First-principles data

Crystal  Space group  Functional  Calculated Eg [eV]
H7LaNi  P63/mmc  r2SCAN  0.84
Ca4Ag3Ge  Pmn21  r2SCAN  0.00
Br6PtTe2  P-1  HSE06  2.09
Cl2Fe2O4Sr3  I4/mmm  r2SCAN  1.75